Relaxed structures from a DFT study of the reaction O-H* + O-Al(OiPr)2* → (O)2Al(OiPr)* + iPrOH (later ligand exchange; following O-H* + Al(OiPr)3 → O-Al(OiPr)2* + iPrOH; the grafted Al is bonded to one O and one OH of the surface) on amorphous SiO2 with 4.1 OH per nm²

They can include metastable forms, forms that only their symmetry keeps from distorting, and reference structures, such as a clean host or a free molecule. Many lattices were held, and may come from another functional. Learned potentials proposed many of the starting structures, and made any amorphous part.

A slab (1 Al, 6 C, 25 H, 62 O and 29 Si atoms), relaxed in r2SCAN+rVV10 with the first 34 atoms held:
123
Lattice="12.0481 0 0 -0.1842 12.0409 0 0 0 27.5" pbc="T T F"
H 6.495 8.504 6
H 1.397 2.37 6.221
H 5.891 4.253 6.189
H 11.44 11.547 6.235
O 0.269 11.591 6.618
O 0.771 2.226 6.933
O 8.161 3.645 7.092
H 10.633 4.226 7.212
Si 6.606 3.958 7.436
Si 6.571 8.685 7.449
Si 0.771 0.764 7.654
O 7.192 10.182 7.743
H 2.94 4.14 7.884
Si 9.444 3.98 8.027
O 5.941 2.668 8.148
O 7.549 7.546 8.092
O 5.076 8.57 8.086
O 2.237 0.405 8.21
O 6.488 5.182 8.481
O 9.145 0.083 8.704
O 11.695 0.874 8.784
O 9.067 5.368 8.81
O 3.884 10.753 8.875
O 9.703 2.679 8.951
Si 7.654 6.183 8.968
Si 7.948 10.878 9
Si 3.326 0.06 9.347
Si 10.2 1.178 9.301
Si 4.285 9.267 9.312
O 8.806 9.659 9.647
O 2.968 8.441 9.835
O 6.863 11.426 10.101
O 5.329 9.28 10.562
O 2.308 11.819 10.685
Si 3.007 4.299 9.329
O 3.003 5.895 9.462
O 4.472 1.165 9.66
Si 5.356 2.521 9.661
O 4.379 3.753 9.987
O 1.802 3.587 10.148
O 7.323 6.411 10.54
Si 2.843 7.022 10.578
O 6.533 2.64 10.783
O 10.349 1.097 10.901
Si 9.195 9.482 11.221
O 1.403 6.79 11.288
O 10.675 10.01 11.523
O 11.736 3.28 11.552
O 4.132 7.032 11.579
Si 1.305 3.316 11.671
O 8.997 7.965 11.716
Si 7.106 11.498 11.705
O 9.048 3.194 11.755
Si 10.457 2.368 11.909
Si 4.959 8.403 11.913
O 7.962 0.875 12.018
Si 7.616 2.448 11.97
Si 7.655 7.085 11.961
Si 2.012 0.287 12.14
O 8.173 10.367 12.11
O 1.96 1.92 12.215
O 0.334 11.795 12.365
O 6.406 7.99 12.494
O 1.716 4.576 12.636
O 5.866 11.35 12.734
Si 1.187 6.12 12.76
Si 11.446 10.578 12.827
O 3.985 9.268 12.859
O 7.946 6.048 13.176
O 0.26 9.318 13.349
O 2.766 11.626 13.266
O 10.702 1.833 13.4
O 11.731 6.132 13.369
O 7.117 2.784 13.479
O 1.986 7.178 13.717
O 10.422 11.232 13.928
Si 3.368 10.284 13.962
Si 1.183 8.451 14.373
Si 5.938 11.314 14.386
Si 10.318 0.705 14.49
H 8.019 10.503 14.595
Si 8.282 6.506 14.704
O 9.741 7.196 14.743
O 8.728 0.912 14.759
Si 7.4 1.851 14.797
O 6.202 0.785 14.942
Si 11.24 6.562 14.885
O 2.293 9.5 14.89
O 7.12 10.311 14.892
O 4.565 10.707 14.947
H 7.057 8.36 15.174
O 7.155 7.415 15.383
O 0.165 7.768 15.429
H 7.812 4.359 15.67
O 8.451 5.146 15.653
O 11.151 0.921 15.849
O 11.2 5.317 15.872
O 7.462 2.872 16.053
H 10.871 1.717 16.342
H 8.319 2.807 16.602
Al 9.877 4.856 16.882
O 9.744 3.119 17.189
H 10.125 8.157 17.295
H 9.692 0.554 18.024
H 8.031 7.091 18.093
H 8.106 1.312 18.297
O 9.544 5.712 18.297
H 11.835 1.945 18.436
C 9.903 8.099 18.364
C 9.145 1.276 18.637
C 9.793 2.644 18.571
C 8.958 6.947 18.671
H 9.463 9.055 18.667
H 10.846 7.963 18.901
C 11.234 2.633 19.039
H 11.671 3.633 18.975
H 9.223 3.356 19.18
H 9.145 0.915 19.668
H 11.291 2.309 20.081
C 8.607 6.882 20.146
H 7.928 6.049 20.341
H 8.125 7.806 20.476
H 9.515 6.731 20.738

A slab (1 Al, 6 C, 25 H, 62 O and 29 Si atoms), relaxed in r2SCAN+rVV10 with the first 34 atoms held:
123
Lattice="12.0481 0 0 -0.1842 12.0409 0 0 0 27.5" pbc="T T F"
H 6.495 8.504 6
H 1.397 2.37 6.221
H 5.891 4.253 6.189
H 11.44 11.547 6.235
O 0.269 11.591 6.618
O 0.771 2.226 6.933
O 8.161 3.645 7.092
H 10.633 4.226 7.212
Si 6.606 3.958 7.436
Si 6.571 8.685 7.449
Si 0.771 0.764 7.654
O 7.192 10.182 7.743
H 2.94 4.14 7.884
Si 9.444 3.98 8.027
O 5.941 2.668 8.148
O 7.549 7.546 8.092
O 5.076 8.57 8.086
O 2.237 0.405 8.21
O 6.488 5.182 8.481
O 9.145 0.083 8.704
O 11.695 0.874 8.784
O 9.067 5.368 8.81
O 3.884 10.753 8.875
O 9.703 2.679 8.951
Si 7.654 6.183 8.968
Si 7.948 10.878 9
Si 3.326 0.06 9.347
Si 10.2 1.178 9.301
Si 4.285 9.267 9.312
O 8.806 9.659 9.647
O 2.968 8.441 9.835
O 6.863 11.426 10.101
O 5.329 9.28 10.562
O 2.308 11.819 10.685
Si 3.007 4.3 9.329
O 3 5.895 9.464
O 4.471 1.165 9.66
Si 5.356 2.521 9.661
O 4.379 3.754 9.987
O 1.802 3.588 10.148
O 7.326 6.409 10.542
Si 2.841 7.023 10.58
O 6.533 2.64 10.782
O 10.352 1.098 10.901
Si 9.194 9.482 11.222
O 1.402 6.792 11.293
O 10.674 10.012 11.521
O 11.736 3.284 11.552
O 4.131 7.033 11.582
Si 1.306 3.318 11.671
O 8.997 7.965 11.718
Si 7.107 11.5 11.704
O 9.049 3.197 11.752
Si 10.458 2.371 11.907
Si 4.96 8.403 11.913
O 7.965 0.877 12.016
Si 7.617 2.449 11.968
Si 7.656 7.082 11.965
Si 2.013 0.29 12.14
O 8.172 10.368 12.111
O 1.961 1.923 12.215
O 0.334 11.8 12.366
O 6.406 7.989 12.495
O 1.717 4.577 12.638
O 5.866 11.356 12.733
Si 1.189 6.122 12.767
Si 11.447 10.58 12.823
O 3.988 9.272 12.861
O 7.945 6.049 13.184
O 0.266 9.322 13.341
O 2.769 11.632 13.264
O 10.702 1.836 13.399
O 11.736 6.131 13.385
O 7.121 2.787 13.476
O 1.989 7.182 13.72
O 10.42 11.231 13.924
Si 3.372 10.29 13.961
Si 1.187 8.459 14.37
Si 5.94 11.321 14.385
Si 10.318 0.704 14.484
H 8.02 10.504 14.584
Si 8.286 6.514 14.71
O 9.742 7.208 14.734
O 8.73 0.917 14.761
Si 7.403 1.859 14.798
O 6.205 0.791 14.942
Si 11.24 6.578 14.896
O 2.296 9.508 14.889
O 7.123 10.316 14.888
O 4.568 10.714 14.946
H 7.058 8.372 15.161
O 7.161 7.431 15.385
O 0.168 7.786 15.429
H 7.823 4.374 15.685
O 8.456 5.166 15.679
O 11.162 0.914 15.839
O 11.196 5.35 15.902
O 7.464 2.88 16.051
H 10.939 1.746 16.292
H 8.333 2.83 16.592
Al 9.88 4.889 16.924
O 9.729 3.147 17.163
H 9.58 8.227 17.204
H 7.398 7.253 18.089
H 11.097 7.915 18.071
H 9.885 1.385 18.183
C 10.029 8.112 18.196
O 9.598 5.734 18.348
C 9.886 2.454 18.436
H -0.004 2.602 18.361
H 9.914 9.062 18.726
H 7.766 2.488 18.869
C 9.354 6.984 18.957
C 11.223 2.816 19.051
C 7.856 7.204 19.082
H 11.245 3.879 19.313
C 8.712 2.745 19.351
H 8.695 3.804 19.619
H 7.393 6.384 19.637
H 7.642 8.141 19.606
H 11.39 2.238 19.963
H 9.791 6.935 19.966
H 8.796 2.149 20.264

A slab (1 Al, 6 C, 25 H, 62 O and 29 Si atoms), relaxed in r2SCAN+rVV10 with the first 34 atoms held:
123
Lattice="12.0481 0 0 -0.1842 12.0409 0 0 0 27.5" pbc="T T F"
H 6.495 8.504 6
H 1.397 2.37 6.221
H 5.891 4.253 6.189
H 11.44 11.547 6.236
O 0.269 11.59 6.618
O 0.771 2.226 6.933
O 8.161 3.645 7.092
H 10.634 4.226 7.212
Si 6.606 3.958 7.436
Si 6.571 8.685 7.449
Si 0.771 0.764 7.654
O 7.192 10.182 7.744
H 2.94 4.14 7.884
Si 9.444 3.98 8.027
O 5.941 2.668 8.148
O 7.549 7.546 8.092
O 5.076 8.57 8.086
O 2.237 0.405 8.21
O 6.488 5.182 8.481
O 9.145 0.083 8.704
O 11.695 0.874 8.784
O 9.067 5.368 8.81
O 3.884 10.753 8.875
O 9.703 2.679 8.951
Si 7.654 6.183 8.968
Si 7.948 10.878 9
Si 3.326 0.06 9.346
Si 10.2 1.178 9.301
Si 4.285 9.267 9.312
O 8.806 9.659 9.647
O 2.968 8.441 9.835
O 6.863 11.426 10.101
O 5.329 9.28 10.562
O 2.308 11.819 10.685
Si 3.007 4.3 9.328
O 3.007 5.896 9.461
O 4.472 1.164 9.661
Si 5.356 2.521 9.662
O 4.377 3.751 9.988
O 1.8 3.592 10.148
O 7.326 6.41 10.541
Si 2.844 7.022 10.577
O 6.53 2.64 10.787
O 10.349 1.096 10.901
Si 9.194 9.482 11.221
O 1.403 6.791 11.285
O 10.674 10.012 11.519
O 11.733 3.281 11.55
O 4.131 7.032 11.581
Si 1.303 3.319 11.671
O 8.998 7.965 11.719
Si 7.106 11.498 11.705
O 9.047 3.196 11.754
Si 10.455 2.369 11.907
Si 4.959 8.403 11.914
O 7.964 0.876 12.017
Si 7.615 2.448 11.972
Si 7.657 7.083 11.964
Si 2.012 0.291 12.139
O 8.172 10.367 12.111
O 1.96 1.924 12.214
O 0.332 11.802 12.362
O 6.406 7.987 12.495
O 1.707 4.578 12.639
O 5.867 11.354 12.737
Si 1.182 6.124 12.758
Si 11.448 10.58 12.82
O 3.987 9.271 12.86
O 7.951 6.049 13.18
O 0.268 9.322 13.338
O 2.764 11.63 13.265
O 10.699 1.835 13.4
O 11.723 6.149 13.359
O 7.124 2.782 13.484
O 1.984 7.178 13.716
O 10.425 11.229 13.925
Si 3.368 10.288 13.961
Si 1.185 8.456 14.367
Si 5.938 11.316 14.39
Si 10.321 0.702 14.486
H 8.017 10.503 14.614
Si 8.282 6.504 14.711
O 8.731 0.906 14.76
Si 7.407 1.848 14.801
O 9.735 7.205 14.756
O 6.206 0.785 14.948
Si 11.237 6.575 14.879
O 2.293 9.504 14.889
O 7.115 10.309 14.898
O 4.563 10.714 14.947
H 7.042 8.346 15.177
O 7.145 7.403 15.388
O 0.163 7.78 15.422
H 7.828 4.356 15.68
O 8.465 5.145 15.66
O 11.159 0.915 15.843
O 11.21 5.325 15.86
O 7.474 2.87 16.056
H 10.889 1.715 16.333
H 8.326 2.805 16.611
Al 9.898 4.86 16.883
O 9.751 3.128 17.196
H 8.724 7.53 17.761
H 11.196 7.842 17.852
H 9.703 0.558 18.008
O 9.586 5.731 18.298
H 8.136 1.323 18.354
H 11.88 1.941 18.374
C 9.187 1.277 18.649
C 9.84 2.643 18.573
C 9.3 7.09 18.592
C 10.59 7.875 18.761
H 11.733 3.624 18.932
C 11.295 2.624 18.999
H 10.376 8.923 18.989
H 9.289 3.352 19.203
H 11.177 7.454 19.584
H 9.224 0.905 19.676
H 7.53 6.556 19.704
C 8.442 7.14 19.844
H 11.384 2.291 20.036
H 8.163 8.168 20.087
H 8.996 6.72 20.689

A slab (1 Al, 6 C, 25 H, 62 O and 29 Si atoms), relaxed in r2SCAN+rVV10 with the first 34 atoms held:
123
Lattice="12.0481 0 0 -0.1842 12.0409 0 0 0 27.5" pbc="T T F"
H 6.495 8.504 6
H 1.397 2.37 6.221
H 5.891 4.253 6.189
H 11.44 11.547 6.235
O 0.269 11.591 6.618
O 0.771 2.226 6.933
O 8.161 3.645 7.092
H 10.633 4.226 7.212
Si 6.606 3.958 7.436
Si 6.571 8.685 7.449
Si 0.771 0.764 7.654
O 7.192 10.182 7.743
H 2.94 4.14 7.884
Si 9.444 3.98 8.027
O 5.941 2.668 8.148
O 7.549 7.546 8.092
O 5.076 8.57 8.086
O 2.237 0.405 8.21
O 6.488 5.182 8.481
O 9.145 0.083 8.704
O 11.695 0.874 8.784
O 9.067 5.368 8.81
O 3.884 10.753 8.875
O 9.703 2.679 8.951
Si 7.654 6.183 8.968
Si 7.948 10.878 9
Si 3.326 0.06 9.347
Si 10.2 1.178 9.301
Si 4.285 9.267 9.312
O 8.806 9.659 9.647
O 2.968 8.441 9.835
O 6.863 11.426 10.101
O 5.329 9.28 10.562
O 2.308 11.819 10.685
Si 3.008 4.298 9.329
O 3.005 5.894 9.461
O 4.472 1.164 9.66
Si 5.356 2.52 9.661
O 4.378 3.752 9.988
O 1.802 3.588 10.148
O 7.325 6.408 10.541
Si 2.845 7.022 10.576
O 6.533 2.639 10.783
O 10.35 1.098 10.901
Si 9.193 9.48 11.222
O 1.404 6.79 11.284
O 10.673 10.009 11.522
O 11.735 3.282 11.552
O 4.132 7.032 11.58
Si 1.305 3.316 11.67
O 8.996 7.964 11.719
Si 7.106 11.498 11.705
O 9.047 3.196 11.755
Si 10.456 2.371 11.908
Si 4.959 8.402 11.913
O 7.964 0.876 12.018
Si 7.615 2.448 11.97
Si 7.655 7.081 11.966
Si 2.011 0.288 12.14
O 8.171 10.367 12.111
O 1.958 1.921 12.216
O 0.332 11.797 12.366
O 6.405 7.988 12.495
O 1.714 4.576 12.636
O 5.866 11.353 12.735
Si 1.188 6.121 12.757
Si 11.443 10.58 12.825
O 3.986 9.269 12.86
O 7.944 6.048 13.184
O 0.258 9.321 13.35
O 2.764 11.627 13.265
O 10.7 1.836 13.4
O 11.73 6.137 13.361
O 7.115 2.784 13.478
O 1.984 7.178 13.716
O 10.417 11.233 13.925
Si 3.368 10.285 13.962
Si 1.183 8.454 14.371
Si 5.937 11.317 14.388
Si 10.313 0.706 14.486
H 8.018 10.505 14.603
Si 8.283 6.507 14.713
O 9.741 7.198 14.737
O 8.725 0.918 14.76
Si 7.396 1.856 14.799
O 6.2 0.787 14.944
Si 11.239 6.566 14.876
O 2.293 9.501 14.89
O 7.118 10.314 14.896
O 4.563 10.71 14.947
H 7.055 8.359 15.176
O 7.152 7.415 15.387
O 0.164 7.77 15.427
H 7.823 4.363 15.682
O 8.462 5.151 15.669
O 11.149 0.916 15.845
O 11.209 5.323 15.866
O 7.453 2.879 16.051
H 10.878 1.716 16.334
H 8.306 2.815 16.61
Al 9.894 4.868 16.891
O 9.711 3.134 17.193
H 10.07 8.225 17.251
H 9.643 0.565 18.005
H 8.455 8.078 17.977
C 9.524 8.141 18.197
H 11.835 1.882 18.345
O 9.604 5.727 18.311
H -0.024 6.935 18.263
H 8.092 1.352 18.379
C 9.821 2.646 18.566
C 9.148 1.29 18.658
H 11.747 3.585 18.848
H 9.709 9.054 18.77
C 11.284 2.6 18.959
C 9.983 6.916 18.972
H 9.299 3.364 19.209
C 11.485 6.934 19.216
H 9.202 0.918 19.683
H 11.789 6.054 19.789
H 11.78 7.825 19.776
H 9.469 6.91 19.945
H 11.384 2.299 20.005

A slab (1 Al, 6 C, 25 H, 62 O and 29 Si atoms), relaxed in r2SCAN+rVV10 with the first 34 atoms held:
123
Lattice="12.0481 0 0 -0.1842 12.0409 0 0 0 27.5" pbc="T T F"
H 6.495 8.504 6
H 1.397 2.37 6.221
H 5.891 4.253 6.189
H 11.44 11.547 6.235
O 0.269 11.591 6.618
O 0.771 2.226 6.933
O 8.161 3.645 7.092
H 10.633 4.226 7.212
Si 6.606 3.958 7.436
Si 6.571 8.685 7.449
Si 0.771 0.764 7.654
O 7.192 10.182 7.743
H 2.94 4.14 7.884
Si 9.444 3.98 8.027
O 5.941 2.668 8.148
O 7.549 7.546 8.092
O 5.076 8.57 8.086
O 2.237 0.405 8.21
O 6.488 5.182 8.481
O 9.145 0.083 8.704
O 11.695 0.874 8.784
O 9.067 5.368 8.81
O 3.884 10.753 8.875
O 9.703 2.679 8.951
Si 7.654 6.183 8.968
Si 7.948 10.878 9
Si 3.326 0.06 9.347
Si 10.2 1.178 9.301
Si 4.285 9.267 9.312
O 8.806 9.659 9.647
O 2.968 8.441 9.835
O 6.863 11.426 10.101
O 5.329 9.28 10.562
O 2.308 11.819 10.685
Si 3.007 4.298 9.329
O 3.004 5.894 9.463
O 4.472 1.165 9.661
Si 5.356 2.52 9.661
O 4.379 3.752 9.988
O 1.802 3.588 10.15
O 7.324 6.41 10.541
Si 2.844 7.022 10.577
O 6.533 2.639 10.784
O 10.35 1.098 10.902
Si 9.193 9.481 11.222
O 1.405 6.792 11.288
O 10.672 10.012 11.524
O 11.735 3.281 11.555
O 4.132 7.032 11.581
Si 1.305 3.316 11.672
O 8.997 7.964 11.719
Si 7.106 11.499 11.705
O 9.047 3.195 11.76
Si 10.456 2.369 11.91
Si 4.96 8.402 11.913
O 7.966 0.875 12.016
Si 7.615 2.446 11.97
Si 7.656 7.082 11.965
Si 2.012 0.288 12.141
O 8.17 10.366 12.112
O 1.96 1.921 12.218
O 0.333 11.798 12.367
O 6.406 7.989 12.495
O 1.713 4.576 12.639
O 5.866 11.355 12.736
Si 1.187 6.121 12.76
Si 11.445 10.58 12.826
O 3.986 9.268 12.861
O 7.945 6.045 13.18
O 0.26 9.319 13.345
O 2.765 11.626 13.266
O 10.702 1.834 13.402
O 11.728 6.137 13.364
O 7.111 2.779 13.478
O 1.982 7.177 13.721
O 10.423 11.232 13.931
Si 3.368 10.284 13.962
Si 1.181 8.454 14.372
Si 5.937 11.313 14.388
Si 10.312 0.705 14.489
H 8.015 10.494 14.591
Si 8.279 6.503 14.71
O 9.736 7.197 14.741
O 8.722 0.912 14.756
Si 7.394 1.85 14.799
O 6.199 0.781 14.949
Si 11.235 6.568 14.879
O 2.291 9.502 14.891
O 7.117 10.307 14.893
O 4.563 10.707 14.948
H 7.046 8.35 15.172
O 7.144 7.406 15.383
O 0.158 7.775 15.427
H 7.82 4.358 15.677
O 8.459 5.147 15.664
O 11.138 0.923 15.853
O 11.207 5.326 15.87
O 7.455 2.875 16.05
H 10.86 1.723 16.338
H 8.308 2.813 16.61
Al 9.888 4.869 16.89
O 9.711 3.136 17.196
H 9.835 8.245 17.243
H 9.611 0.574 18.019
H 8.267 7.98 18.033
H 11.918 7.096 18.165
C 9.336 8.122 18.21
O 9.592 5.721 18.313
H 8.069 1.379 18.395
H 11.821 1.878 18.357
C 9.812 2.655 18.573
C 9.125 1.307 18.67
H 9.477 9.046 18.779
H 11.745 3.579 18.866
C 11.273 2.598 18.972
C 9.916 6.933 18.962
C 11.421 7.056 19.14
H 9.294 3.383 19.21
H 9.177 0.938 19.697
H 11.813 6.199 19.695
H 11.676 7.966 19.69
H 11.367 2.292 20.017
H 9.446 6.89 19.956

A slab (1 Al, 6 C, 25 H, 62 O and 29 Si atoms), relaxed in r2SCAN+rVV10 with the first 34 atoms held:
123
Lattice="12.0481 0 0 -0.1842 12.0409 0 0 0 27.5" pbc="T T F"
H 6.495 8.504 6
H 1.397 2.37 6.221
H 5.891 4.253 6.189
H 11.44 11.547 6.235
O 0.269 11.591 6.618
O 0.771 2.226 6.933
O 8.161 3.645 7.092
H 10.633 4.226 7.212
Si 6.606 3.958 7.436
Si 6.571 8.685 7.449
Si 0.771 0.764 7.654
O 7.192 10.182 7.743
H 2.94 4.14 7.884
Si 9.444 3.98 8.027
O 5.941 2.668 8.148
O 7.549 7.546 8.092
O 5.076 8.57 8.086
O 2.237 0.405 8.21
O 6.488 5.182 8.481
O 9.145 0.083 8.704
O 11.695 0.874 8.784
O 9.067 5.368 8.81
O 3.884 10.753 8.875
O 9.703 2.679 8.951
Si 7.654 6.183 8.968
Si 7.948 10.878 9
Si 3.326 0.06 9.347
Si 10.2 1.178 9.301
Si 4.285 9.267 9.312
O 8.806 9.659 9.647
O 2.968 8.441 9.835
O 6.863 11.426 10.101
O 5.329 9.28 10.562
O 2.308 11.819 10.685
Si 3.013 4.301 9.329
O 3.005 5.896 9.463
O 4.47 1.166 9.659
Si 5.358 2.519 9.662
O 4.385 3.754 9.988
O 1.809 3.588 10.148
O 7.327 6.408 10.54
Si 2.844 7.023 10.58
O 6.533 2.624 10.789
O 10.353 1.098 10.901
Si 9.192 9.468 11.218
O 1.404 6.789 11.29
O 11.738 3.285 11.545
O 10.675 10.003 11.5
O 4.132 7.032 11.581
O 9.049 3.195 11.747
Si 1.308 3.32 11.669
O 8.998 7.955 11.716
Si 7.111 11.497 11.702
Si 10.459 2.376 11.9
Si 4.966 8.399 11.913
O 7.977 0.869 12.032
Si 7.622 2.443 11.971
Si 7.66 7.066 11.976
Si 2.008 0.289 12.138
O 8.172 10.361 12.109
O 1.957 1.922 12.216
O 0.324 11.806 12.36
O 6.412 7.991 12.489
O 1.711 4.576 12.64
O 5.865 11.361 12.727
Si 1.182 6.122 12.765
Si 11.441 10.576 12.801
O 3.99 9.27 12.857
O 7.936 6.03 13.182
O 0.271 9.33 13.325
O 2.761 11.628 13.264
O 10.704 1.843 13.396
O 11.726 6.132 13.373
O 7.134 2.777 13.484
O 1.978 7.181 13.722
O 10.385 11.22 13.884
Si 3.371 10.286 13.957
Si 1.179 8.463 14.364
Si 5.948 11.303 14.376
Si 10.326 0.691 14.459
H 8.006 10.406 14.451
Si 8.256 6.467 14.739
O 9.71 7.226 14.699
O 8.767 0.962 14.824
Si 7.404 1.857 14.806
Si 11.202 6.601 14.869
O 2.292 9.507 14.885
O 7.136 10.299 14.858
O 4.568 10.716 14.94
O 6.237 0.762 14.958
H 7.047 8.362 15.103
O 7.123 7.429 15.354
O 0.139 7.804 15.412
O 8.405 5.177 15.705
O 11.258 0.828 15.776
H 7.516 3.817 15.864
O 11.176 5.388 15.907
O 7.403 2.848 16.092
H 11.26 1.707 16.173
Al 9.761 5.025 16.837
H 8.803 2.863 16.864
O 9.69 3.202 17.207
H 9.709 8.176 17.261
H 9.84 0.623 18.01
H 8.156 7.861 18.058
H 11.943 2.054 18.227
H 11.846 7.175 18.222
C 9.217 8.055 18.234
O 9.606 5.67 18.397
H 8.259 1.315 18.454
C 9.913 2.7 18.595
C 9.327 1.312 18.686
H 11.782 3.774 18.677
H 9.315 9.002 18.773
C 11.397 2.766 18.853
C 9.854 6.918 19.017
H 9.387 3.404 19.245
C 11.35 7.124 19.197
H 9.443 0.943 19.708
H 11.558 8.053 19.736
H 11.784 6.295 19.764
H 11.593 2.511 19.897
H 9.382 6.873 20.01

A slab (1 Al, 3 C, 17 H, 61 O and 29 Si atoms), relaxed in r2SCAN+rVV10 with the first 34 atoms held:
111
Lattice="12.0481 0 0 -0.1842 12.0409 0 0 0 27.5" pbc="T T F"
H 6.495 8.504 6
H 1.397 2.37 6.221
H 5.891 4.253 6.189
H 11.44 11.547 6.235
O 0.269 11.591 6.618
O 0.771 2.226 6.933
O 8.161 3.645 7.092
H 10.633 4.226 7.212
Si 6.606 3.958 7.436
Si 6.571 8.685 7.449
Si 0.771 0.764 7.654
O 7.192 10.182 7.743
H 2.94 4.14 7.884
Si 9.444 3.98 8.027
O 5.941 2.668 8.148
O 7.549 7.546 8.092
O 5.076 8.57 8.086
O 2.237 0.405 8.21
O 6.488 5.182 8.481
O 9.145 0.083 8.704
O 11.695 0.874 8.784
O 9.067 5.368 8.81
O 3.884 10.753 8.875
O 9.703 2.679 8.951
Si 7.654 6.183 8.968
Si 7.948 10.878 9
Si 3.326 0.06 9.347
Si 10.2 1.178 9.301
Si 4.285 9.267 9.312
O 8.806 9.659 9.647
O 2.968 8.441 9.835
O 6.863 11.426 10.101
O 5.329 9.28 10.562
O 2.308 11.819 10.685
Si 3.028 4.302 9.317
O 3.058 5.899 9.426
O 4.465 1.162 9.651
Si 5.351 2.512 9.653
O 4.386 3.748 9.992
O 1.812 3.596 10.119
O 7.326 6.446 10.524
Si 2.859 7.012 10.548
O 6.525 2.593 10.762
O 10.336 1.124 10.899
O 1.392 6.759 11.192
Si 9.132 9.499 11.255
O 11.717 3.34 11.459
Si 1.29 3.328 11.63
O 4.126 7.023 11.574
O 8.987 3.229 11.691
O 10.543 10.132 11.676
Si 7.045 11.529 11.709
Si 10.418 2.461 11.817
O 8.994 7.978 11.756
Si 4.979 8.379 11.919
Si 7.578 2.453 11.974
Si 7.688 7.033 11.98
Si 1.979 0.283 12.131
O 7.959 0.878 12.059
O 8.041 10.33 12.127
O 1.913 1.923 12.191
O 0.291 11.822 12.379
O 6.405 7.895 12.533
O 1.7 4.584 12.601
Si 1.147 6.127 12.672
O 5.773 11.416 12.697
O 4.017 9.242 12.884
O 8.042 5.873 13.033
Si 11.353 10.702 12.957
O 2.705 11.582 13.25
O 10.675 1.972 13.32
O 11.685 6.124 13.253
O 7.009 2.844 13.434
O 0.074 9.413 13.547
O 1.893 7.238 13.61
Si 3.338 10.255 13.96
O 10.429 11.488 14.099
H 7.741 10.19 14.16
Si 1.083 8.44 14.385
Si 5.871 11.383 14.359
Si 10.167 0.976 14.454
Si 8.591 5.564 14.537
O 8.63 1.164 14.836
Si 7.216 2.019 14.843
O 9.23 4.107 14.775
O 7.114 10.468 14.837
O 6.107 0.848 14.905
Si 11.325 6.32 14.863
O 9.735 6.674 14.904
O 2.249 9.454 14.87
O 4.505 10.754 14.94
O 0.129 7.619 15.415
H 6.662 6.338 15.458
O 7.331 5.658 15.578
O 10.98 1.779 15.712
O 11.66 4.966 15.655
Al 10.505 3.694 15.91
O 6.982 2.927 16.137
H 7.07 3.892 16.062
H 10.742 1.558 16.636
O 10.1 3.261 17.51
H 8.725 4.714 18.023
C 9.429 4.02 18.514
H 11.008 5.494 18.651
H 7.921 2.506 18.776
C 10.44 4.829 19.308
C 8.633 3.067 19.384
H 11.146 4.157 19.805
H 9.309 2.363 19.879
H 9.944 5.437 20.069
H 8.081 3.613 20.154

A slab (1 Al, 3 C, 17 H, 61 O and 29 Si atoms), relaxed in r2SCAN+rVV10 with the first 34 atoms held:
111
Lattice="12.0481 0 0 -0.1842 12.0409 0 0 0 27.5" pbc="T T F"
H 6.495 8.504 6
H 1.397 2.37 6.221
H 5.891 4.253 6.189
H 11.44 11.547 6.235
O 0.269 11.591 6.618
O 0.771 2.226 6.933
O 8.161 3.645 7.092
H 10.633 4.226 7.212
Si 6.606 3.958 7.436
Si 6.571 8.685 7.449
Si 0.771 0.764 7.654
O 7.192 10.182 7.743
H 2.94 4.14 7.884
Si 9.444 3.98 8.027
O 5.941 2.668 8.148
O 7.549 7.546 8.092
O 5.076 8.57 8.086
O 2.237 0.405 8.21
O 6.488 5.182 8.481
O 9.145 0.083 8.704
O 11.695 0.874 8.784
O 9.067 5.368 8.81
O 3.884 10.753 8.875
O 9.703 2.679 8.951
Si 7.654 6.183 8.968
Si 7.948 10.878 9
Si 3.326 0.06 9.347
Si 10.2 1.178 9.301
Si 4.285 9.267 9.312
O 8.806 9.659 9.647
O 2.968 8.441 9.835
O 6.863 11.426 10.101
O 5.329 9.28 10.562
O 2.308 11.819 10.685
Si 3.028 4.304 9.316
O 3.061 5.901 9.424
O 4.465 1.162 9.65
Si 5.35 2.512 9.652
O 4.384 3.748 9.991
O 1.811 3.602 10.12
O 7.331 6.443 10.526
Si 2.86 7.012 10.547
O 6.522 2.593 10.763
O 10.334 1.124 10.899
O 1.392 6.759 11.189
Si 9.13 9.501 11.256
O 11.715 3.34 11.455
Si 1.287 3.331 11.63
O 4.126 7.023 11.575
O 8.984 3.232 11.684
O 10.538 10.14 11.677
Si 7.043 11.531 11.709
Si 10.414 2.464 11.813
O 8.996 7.979 11.757
Si 4.983 8.377 11.919
Si 7.577 2.456 11.973
Si 7.694 7.028 11.982
Si 1.979 0.287 12.13
O 7.957 0.88 12.06
O 8.037 10.329 12.127
O 1.916 1.927 12.189
O 0.289 11.832 12.378
O 6.407 7.887 12.533
O 1.692 4.587 12.603
Si 1.142 6.132 12.669
O 5.769 11.419 12.695
O 4.023 9.241 12.887
O 8.058 5.867 13.033
Si 11.349 10.713 12.956
O 11.679 6.137 13.247
O 2.705 11.582 13.247
O 10.663 1.98 13.318
O 7.014 2.854 13.433
O 0.075 9.426 13.543
O 1.889 7.245 13.606
Si 3.341 10.257 13.958
O 10.426 11.499 14.099
H 7.739 10.198 14.16
Si 1.082 8.45 14.38
Si 5.869 11.391 14.358
Si 10.16 0.986 14.454
Si 8.591 5.565 14.547
O 8.623 1.17 14.839
Si 7.211 2.028 14.843
O 9.233 4.114 14.819
O 7.116 10.483 14.837
O 6.099 0.858 14.898
Si 11.324 6.334 14.858
O 9.733 6.681 14.909
O 2.251 9.459 14.868
O 4.505 10.759 14.939
H 6.627 6.326 15.39
O 0.124 7.635 15.41
O 7.312 5.674 15.563
O 10.976 1.794 15.704
O 11.674 4.985 15.653
Al 10.528 3.712 15.938
O 6.969 2.936 16.135
H 7.066 3.899 16.059
H 10.795 1.57 16.639
O 10.243 3.259 17.562
H 9.571 5.886 17.798
H 8.183 4.835 18.158
H 11.916 5.148 18.531
C 9.148 5.185 18.53
C 10.093 4.017 18.756
C 11.454 4.472 19.257
H 0.067 3.613 19.399
H 9.645 3.342 19.498
H 8.98 5.739 19.457
H 11.362 4.998 20.211
